Compound, Space group, System, Functional, Result, experimental value
BaLaGaTcO6, R3, -, DFT-HSE06, calculated minimum direct band gap 2.93 eV; density 7.21 g/cm3; energy above the lowest-energy combination of other phases 68 meV per atom, -
AgCsF6, R-3, -, DFT-HSE06, calculated minimum direct band gap 3.97 eV; density 3.84 g/cm3; energy above the lowest-energy combination of other phases 34 meV per atom, -
GaFeNiZnO5, P3m1, -, r²SCAN+U, calculated minimum direct band gap 1.06 eV, -
Mo3V4O19, P21/m, no spin, r²SCAN+rVV10, calculated minimum direct band gap 1.98 eV, -
β-tricalcium dinitride, -, -, DFT-HSE06, calculated minimum direct band gap 1.83 eV, "Ca3N2 (α, anti-bixbyite, Ia-3): band gap = 1.55 eV"
Bi4As2S3, C2/m, -, HSE06+D3, calculated minimum direct band gap 0.43 eV; density 7.88 g/cm3, -
MgMo3Co4Ge4, P-43m, -, DFT-HSE06, calculated minimum direct band gap 1.06 eV, -
CaCdSe2, P3m1, -, DFT-r2SCAN, calculated minimum direct band gap 1.53 eV, -
Rb3AsSe4, Pnma, -, DFT-HSE06, calculated minimum direct band gap 2.34 eV; density 3.71 g/cm3; energy above the lowest-energy combination of other phases -32 meV per atom, -
TiPtO4, Cmmm, -, r²SCANh, calculated minimum direct band gap 0.98 eV; calculated band gap in the presence of spin-orbit coupling 1.10 eV; density 8.05 g/cm3; energy above the lowest-energy combination of other phases 10 meV per atom, -
Zn2CdTeSe2, Cmc21, -, DFT-HSE06, calculated minimum direct band gap 2.04 eV, -
ZrBa2PoO6, Fm-3m, -, DFT-HSE06, calculated minimum direct band gap 3.99 eV, -